DFT results

Within LDA, m-phase Hf0.5Zr0.5O2 (P21/c) containing yttrium at 3.12% and tantalum at 3.12% of all cations (zero pressure, one Hf15Zr15YTaO64 SQS) (remark: not checked against measurements) is found to have an energy relative to the polar orthorhombic Pca2_1 phase of -41.2 meV per formula unit. Within PBEsol, antipolar orthorhombic (Pbca) HfO2 with Ce on 12.5% of the cation sites, with the dopants filling adjacent cation planes in turn, normal to the polar phase's c axis (stress-free, Hf28Ce4O64 cell) (remark: not checked against measurements) is found to have an energy relative to the polar orthorhombic Pca2_1 phase of -12.5 meV per formula unit. Al-doped tetragonal (P42/nmc) HfO2 with Al on 6.25% of cation sites and compensating vacancies on 1.56% of O sites (zero pressure, one Hf30Al2O63 SQS) was studied in LDA (remark: the same calculation in r2SCAN+rVV10 missed its lab check; the tetragonal cell is distorted, and is tetragonal only on average), where its energy relative to the polar orthorhombic Pca2_1 phase equals 17.4 meV per formula unit. Lu-substituted m-phase Hf0.5Zr0.5O2 (P21/c) with a Lu cation fraction of 6.25% and a compensating O-vacancy fraction of 1.56% (zero pressure, one Hf15Zr15Lu2O63 SQS) was studied in HSE06 on r²SCAN+rVV10 geometries (remark: not checked against measurements), where its energy relative to the polar orthorhombic Pca2_1 phase equals -58.9 meV per formula unit. Within HSE06 on r²SCAN+rVV10 geometries, tetragonal (P42/nmc) HfO2 with Gd on 6.25% of the cation sites, Ti on 3.12% of the cation sites and compensating vacancies on 1.56% of the O sites (stress-free, one quasi-random Hf29Gd2TiO63 cell) (remark: the same calculation in r2SCAN+rVV10 missed its lab check) is found to have an energy relative to the polar orthorhombic Pca2_1 phase of 20.6 meV per formula unit. Within PBEsol, Cd-substituted m-phase HfO2 (P21/c) with a Cd cation fraction of 6.25% and a compensating O-vacancy fraction of 3.12% (zero pressure, one Hf30Cd2O62 SQS) (remark: not checked against measurements) is found to have an energy relative to the polar orthorhombic Pca2_1 phase of -48.0 meV per formula unit. In,Ta co-doped antipolar orthorhombic Pbca ZrO2 with 6.25% In and 6.25% Ta on the cation sites (zero pressure, one Zr28In2Ta2O64 SQS) was studied in PBEsol (remark: not checked against measurements), where its energy relative to the polar orthorhombic Pca2_1 phase equals -9.8 meV per formula unit. Within HSE06 on r²SCAN+rVV10 geometries, oxygen-deficient ZrO2 in the antipolar Pbca phase, with 1.56% of oxygen sites empty and no charge compensation (fully relaxed Zr32O63 supercell) (remark: not checked against measurements) is found to have an energy relative to the polar orthorhombic Pca2_1 phase of -8.9 meV per formula unit. Within r²SCAN+rVV10, antipolar orthorhombic (Pbca) Hf0.5Zr0.5O2 with Al on 6.25% of the cation sites, Sc on 6.25% of the cation sites and compensating vacancies on 3.12% of the O sites (stress-free, one quasi-random Hf14Zr14Al2Sc2O62 cell) (remark: not checked against measurements; a more distorted form of the stress-free polar phase is lower) is found to have an energy relative to the polar orthorhombic Pca2_1 phase of -14.3 meV per formula unit. Within r²SCAN+rVV10, cation-anion co-doped ZrO2 (Al on 6.25% of metal sites, F on 3.12% of anion sites) in the antipolar orthorhombic Pbca phase (zero pressure, one Zr30Al2O62F2 SQS) (remark: not checked against measurements) is found to have an energy relative to the polar orthorhombic Pca2_1 phase of 4.4 meV per formula unit. Within r2SCAN, monoclinic (P21/c) ZrO2 with Al on 12.5% of the cation sites and Nb on 12.5% of the cation sites (stress-free, one quasi-random Zr24Al4Nb4O64 cell) (remark: not checked against measurements) is found to have an energy relative to the polar orthorhombic Pca2_1 phase of -48.7 meV per formula unit. Within r2SCAN, monoclinic P21/c ZrO2 with 6.25% Si substitution on the cation sublattice and 1.56% uncompensated vacancies on the O sublattice (zero pressure, one Zr30Si2O63 SQS) (remark: not checked against measurements) is found to have an energy relative to the polar orthorhombic Pca2_1 phase of -42.2 meV per formula unit. W-doped m-HfO2 (space group P21/c), 6.25% W and 3.12% charge-compensating vacancies on the cation sites (zero pressure, one Hf29W2O64 SQS) was studied in PBEsol (remark: not checked against measurements), where its energy relative to the polar orthorhombic Pca2_1 phase equals -61.7 meV per formula unit. antipolar orthorhombic (Pbca) Hf0.5Zr0.5O2 with S on 3.12% of the anion sites (zero pressure, one Hf16Zr16O62S2 SQS) was studied in r2SCAN (remark: not checked against measurements), where its energy relative to the polar orthorhombic Pca2_1 phase equals -19.6 meV per formula unit. Within HSE06 on r²SCAN+rVV10 geometries, the antipolar Pbca phase of ZrO2 with 6.25% of the cations replaced by Gd, another 3.12% by Ce and 1.56% of the O atoms removed for charge compensation (zero pressure, one Zr29Gd2CeO63 SQS) (remark: not checked against measurements) is found to have an energy relative to the polar orthorhombic Pca2_1 phase of -2.4 meV per formula unit. Within HSE06 on r²SCAN+rVV10 geometries, HfO2 (tetragonal, P42/nmc) with [Zr] = 75% of cation sites and the dopants filling consecutive cation planes normal to the FE-phase a axis one by one (fully relaxed Zr24Hf8O64 supercell) (remark: the same calculation in r2SCAN+rVV10 missed its lab check) is found to have an energy relative to the polar orthorhombic Pca2_1 phase of 42.8 meV per formula unit. Within r2SCAN, tetragonal P42/nmc Hf0.5Zr0.5O2 co-doped with Ga on 3.12% of cation sites and F on 1.56% of anion sites (zero pressure, one Zr16Hf15GaO63F SQS) (remark: the same calculation in r2SCAN+rVV10 missed its lab check; the tetragonal cell has distorted in this method) is found to have an energy relative to the polar orthorhombic Pca2_1 phase of 38.7 meV per formula unit. tetragonal (P42/nmc) HfO2 (stress-free) was studied in LDA (remark: the same calculation in r2SCAN+rVV10 missed its lab check), where its energy relative to the polar orthorhombic Pca2_1 phase equals 68.3 meV per formula unit. monoclinic (P21/c) ZrO2 with Zn on 9.38% of the cation sites and compensating vacancies on 4.69% of the O sites (stress-free, one quasi-random Zr29Zn3O61 cell) was studied in r2SCAN (remark: not checked against measurements), where its energy relative to the polar orthorhombic Pca2_1 phase equals -45.1 meV per formula unit. W-doped m-HfO2 (space group P21/c), 12.5% W and 6.25% charge-compensating vacancies on the cation sites (zero pressure, one Hf26W4O64 SQS) was studied in HSE06 on r²SCAN+rVV10 geometries (remark: not checked against measurements), where its energy relative to the polar orthorhombic Pca2_1 phase equals -67.0 meV per formula unit. Within LDA, Y,Ce-codoped t-HfO2 (P42/nmc) with 6.25% Y and 3.12% Ce on the cation sublattice and 1.56% of O sites vacant for charge compensation (zero pressure, one Hf29Y2CeO63 SQS) (remark: the same calculation in r2SCAN+rVV10 missed its lab check) is found to have an energy relative to the polar orthorhombic Pca2_1 phase of 20.9 meV per formula unit. Within HSE06 on r²SCAN+rVV10 geometries, monoclinic (P21/c) Hf0.5Zr0.5O2 with Sc on 12.5% of the cation sites and compensating vacancies on 3.12% of the O sites (stress-free, one quasi-random Hf14Zr14Sc4O62 cell) (remark: not checked against measurements) is found to have an energy relative to the polar orthorhombic Pca2_1 phase of -59.8 meV per formula unit. tetragonal (P42/nmc) Hf0.5Zr0.5O2 with In on 6.25% of the cation sites and Ta on 6.25% of the cation sites (stress-free, one quasi-random Hf14Zr14In2Ta2O64 cell) was studied in r²SCAN+rVV10 (remark: this method missed its lab check), where its energy relative to the polar orthorhombic Pca2_1 phase equals 52.9 meV per formula unit. Yb-substituted m-phase Hf0.5Zr0.5O2 (P21/c) with an Yb cation fraction of 18.8% and a compensating O-vacancy fraction of 4.69% (zero pressure, one Hf13Zr13Yb6O61 SQS) was studied in HSE06 on r²SCAN+rVV10 geometries (remark: not checked against measurements; the polar phase is strongly distorted; the monoclinic phase is strongly distorted), where its energy relative to the polar orthorhombic Pca2_1 phase equals -37.8 meV per formula unit. Within PBEsol, Sc-substituted m-phase ZrO2 (P21/c) with a Sc cation fraction of 12.5% and a compensating O-vacancy fraction of 3.12% (zero pressure, one Zr28Sc4O62 SQS) (remark: not checked against measurements; the polar phase is strongly distorted) is found to have an energy relative to the polar orthorhombic Pca2_1 phase of -44.3 meV per formula unit. Within r2SCAN, antipolar orthorhombic (Pbca) HfO2 with Ta on 12.5% of the cation sites and N on 6.25% of the anion sites (stress-free, one quasi-random Hf28Ta4O60N4 cell) (remark: not checked against measurements) is found to have an energy relative to the polar orthorhombic Pca2_1 phase of -8.6 meV per formula unit. Zr-substituted HfO2 with the tetragonal P42/nmc structure and an Zr cation fraction of 75% (zero pressure, one Zr24Hf8O64 SQS) was studied in HSE06 on r²SCAN+rVV10 geometries (remark: the same calculation in r2SCAN+rVV10 missed its lab check), where its energy relative to the polar orthorhombic Pca2_1 phase equals 42.8 meV per formula unit. Within r2SCAN, monoclinic (P21/c) HfO2 with In on 12.5% of the cation sites and compensating vacancies on 3.12% of the O sites (stress-free, one quasi-random Hf28In4O62 cell) (remark: not checked against measurements) is found to have an energy relative to the polar orthorhombic Pca2_1 phase of -54.9 meV per formula unit. non-polar orthorhombic (Pbcn) HfO2 with Fe on 12.5% of the cation sites and compensating vacancies on 3.12% of the O sites (stress-free, one quasi-random Hf28Fe4O62 cell) was studied in r²SCAN+rVV10 (remark: not checked against measurements), where its energy relative to the polar orthorhombic Pca2_1 phase equals 53.7 meV per formula unit. Within PBEsol, antipolar orthorhombic (Pbca) HfO2 with Al on 12.5% of the cation sites and compensating vacancies on 3.12% of the O sites, with the dopants clustered on neighbouring sites (fully relaxed Hf28Al4O62 supercell) (remark: not checked against measurements) is found to have an energy relative to the polar orthorhombic Pca2_1 phase of -12.5 meV per formula unit. Within r2SCAN, Yb-doped tetragonal (P42/nmc) ZrO2 with Yb on 18.8% of cation sites and compensating vacancies on 4.69% of O sites (zero pressure, one Zr26Yb6O61 SQS) (remark: the same calculation in r2SCAN+rVV10 missed its lab check; the polar phase is strongly distorted; the tetragonal cell has distorted in this method; nearer to cubic than to tetragonal) is found to have an energy relative to the polar orthorhombic Pca2_1 phase of -60.1 meV per formula unit. HfO2:Te (3.12 cat%) in the monoclinic P21/c phase (zero pressure, one Hf31TeO64 SQS) was studied in LDA (remark: not checked against measurements), where its energy relative to the polar orthorhombic Pca2_1 phase equals -50.4 meV per formula unit.